Q: What does r2SCAN+SOC give for Y$_2$Mg$_9$Sr [R$\bar{3}$m]?
A: The average DOS within approximately ±0.4 eV of the Fermi level is 0.758 states/eV per atom.

Q: What does AM05 give for Nb substituting for Ta in Ta2Pt9Al [P4/mmm] (1 in 4)?
A: The average DOS within approximately ±0.4 eV of the Fermi level is 0.668 states/eV per atom.

Task: estimate the HSE06 result for Al$_4$Pt$_3$IrCa$_2$ [C222].
Answer: average DOS within approximately ±0.4 eV of the Fermi level 0.323 states/eV per atom

Task: estimate the HSE06 result for the neutral Co self-interstitial (Co$_{i}$) in NiCoHfSi$_3$ [R3m] (calculated in a cell of 24 atoms).
Answer: average DOS within approximately ±0.4 eV of the Fermi level 0.195 states/eV per atom

Task: estimate the HSE06 result for the neutral Pd vacancy (VPd) (site 1 of 4) in Cu$_3$Pd$_7$ [C2/m] (calculated in a cell of 30 atoms).
Answer: average DOS within approximately ±0.4 eV of the Fermi level 0.600 states/eV per atom

Q: What does rev-vdW-DF2 give for ZrNbW4 [F-43m]?
A: The average DOS within approximately ±0.4 eV of the Fermi level is 0.620 states/eV per atom.

Q: What does r2SCAN+rVV10 give for ZnAgCr$_4$Te$_2$Se$_6$ [R3m]?
A: The average DOS within approximately ±0.4 eV of the Fermi level is 0.285 states/eV per atom, the DOS spin polarization near E$_F$ is 41.90 % and the max. atomic spin moment m$_s$ is 3.113 μB.

Q: What does PBEsol give for In3AlN3As [Pm]?
A: The average DOS within approximately ±0.4 eV of the Fermi level is 0.156 states/eV per atom.

Task: estimate the r2SCAN result for a neutral Co-on-Mo antisite in MoIrCo2 [P4/mmm] (32-atom cell).
Answer: average DOS within approximately ±0.4 eV of the Fermi level 0.808 states/eV per atom, DOS spin polarization near E$_F$ -15.94 %, net spin magnetic moment per cell 15.63 μB and max. atomic spin moment m$_s$ 2.202 μB

Task: estimate the PBEsol result for the neutral Mg self-interstitial (Mg$_{i}$) in Pd$_2$RhY$_3$Mg$_3$ [P31m] (calculated in a cell of 27 atoms).
Answer: average DOS within approximately ±0.4 eV of the Fermi level 0.685 states/eV per atom

Q: What does LDA give for a Pt atom occupying an Au lattice site (PtAu) in AlAu$_2$Hf [Fm$\bar{3}$m] (1 out of 16) (remark: doubtful)?
A: The average DOS within approximately ±0.4 eV of the Fermi level is 0.285 states/eV per atom.

Task: estimate the PBEsol result for Al substituting for In in BaInO3 [Pm-3m] (1 in 7).
Answer: average DOS within approximately ±0.4 eV of the Fermi level 0.873 states/eV per atom

Q: What does r2SCAN give for the neutral Ti vacancy (VTi) (site 1 of 3) in Al$_2$Ti$_3$HfC$_2$ [P3m1] (calculated in a cell of 32 atoms)?
A: The average DOS within approximately ±0.4 eV of the Fermi level is 0.509 states/eV per atom.

Task: estimate the r2SCAN result for SrNiAl2 [Cmcm].
Answer: average DOS within approximately ±0.4 eV of the Fermi level 0.478 states/eV per atom

Task: estimate the MS-B86bl result for Ca2YAu3 [Cmmm].
Answer: average DOS within approximately ±0.4 eV of the Fermi level 0.580 states/eV per atom

Q: What does PBEsol give for a neutral interstitial C atom (C$_{i}$) in GaSrSi [I4$_1$md] (calculated in a cell of 30 atoms)?
A: The average DOS within approximately ±0.4 eV of the Fermi level is 0.376 states/eV per atom.